Calculated properties

We ran rev-vdW-DF2 on an ordered monolayer of the sulfonic acid C6H6O3S (R-SO3H → RSO3* + ½ H2, R = phenyl) on pristine (111) facet of Cu (remark: this kind of calculation missed its lab check) and found that its most stable coverage by energy per molecule (among 3.64, 4.55 and 5.21) is 4.55 molecules/nm².